When the gas-phase reaction TiI4 + CH3SH → Ti(CH3S)I3 + HI is calculated with ωB97X-D3(BJ), the reacting Ti-I bond length in reactant 1 is 2.49 Å, the Mayer bond order in reactant 1 of the Ti–I bond involved in the reaction is 1.33, the atomic charge of Ti in the first reactant from Hirshfeld population analysis is 0.17 e, the d(H–S) of the reacting bond in the second reactant is 1.34 Å and the H-S Mayer BO (reacting bond, reactant 2) is 0.98.

When the gas-phase reaction Ti(CH3)Cl3 + HI → TiCl3I + CH4 is calculated with ωB97X-D3(BJ), the newly formed Ti–I bond distance in product 1 is 2.50 Å, the MBO of the newly formed Ti–I bond in product 1 is 1.30, the Hirshfeld charge q(Ti) in the first product is 0.36 e, the r_H–C (new bond in product 2) is 1.10 Å and the second-product Mayer bond order for the newly created H–C bond is 1.00.